First-principles data

Q: What does SCAN give for Pb<sub>2</sub>HfCaO<sub>6</sub> (F-43m)?
A: The median energy of the optical transitions is 6.472 eV.

Task: estimate the B3PW91 result for SiAsS<sub>3</sub> (C2/m).
Answer: calculated band gap 2.81 eV

Q: What does SevenNet-l3i5 (machine-learned potential) give for BaSrCa2Se8 (P422)?
A: The elastic constant C44 is 18.39 GPa, the Poisson's ratio (Hill average) is 0.292, the longitudinal speed of sound in a polycrystal is 3.623 km/s, the transverse speed of sound in a polycrystal is 1.964 km/s and the elastic Debye temperature is 216.4 K.

Task: estimate the HSE06+D3(BJ) result for BiF<sub>4</sub> (P1).
Answer: calculated band gap 1.94 eV

Q: What does mBEEF give for SnAl<sub>2</sub>PbO<sub>6</sub> (P4/mmm)?
A: The density of states within about 0.2 eV of the Fermi level is 0.186 states/eV per atom.

Task: estimate the OFR2 result for ZnHg<sub>2</sub>Mg<sub>2</sub>Te<sub>5</sub> (I-4m2).
Answer: calculated smallest direct gap 0.736 eV

Q: What does r2SCAN give for 6H-zinc sulphide?
A: The mean electron effective mass is 0.19 electron masses.
When ZnS (hexagonal (C6v)) is measured, the electron mass is 0.28 m_e (single crystal).

Q: What does PBEsol give for V<sub>2</sub>Mo<sub>2</sub>C<sub>3</sub> (R3m)?
A: The formation energy is -0.33 eV per atom.

Q: What does MACE-MPA-0 (machine-learned potential) give for Al<sub>6</sub>CoGe<sub>2</sub> (P-6) (-3% [11-20] uniaxial strain)?
A: The volume is 16.5 Å³ per atom.

Q: What does PBEsol give for MnCdSSe (Pmm2) (constrained to the CdZnSSe lattice)?
A: The calculated band gap is 0.00 eV.

Task: estimate the CHGNet 0.3.0 (machine-learned potential) result for MnTeS2 (R-3m).
Answer: volume 19.3 Å³ per atom

Q: What does PET-OMat-S (machine-learned potential) give for ZrMoSi (Pnma)?
A: The formation energy is -0.72 eV per atom.

Q: What does PET-OMAD-S+D3(BJ) (machine-learned potential) give for ScSiS<sub>3</sub> (P-31m)?
A: The volume is 19.5 Å³ per atom.

Q: What does r2SCAN give for Na<sub>5</sub>RbAs<sub>2</sub> (Immm) (under biaxial strain of +1% in the (010) plane, other dimensions fixed)?
A: The energy relative to the unstrained cell is 0.658 meV/atom and the mean in-plane stress, positive in tension is 0.381 GPa.

Task: estimate the PBEsol result for HgCuAgGeTe<sub>4</sub> (I-4).
Answer: volume 29.6 Å³ per atom

Task: estimate the r2SCAN result for GaLuCl<sub>6</sub> (C2).
Answer: mean electron effective mass 1.08 electron masses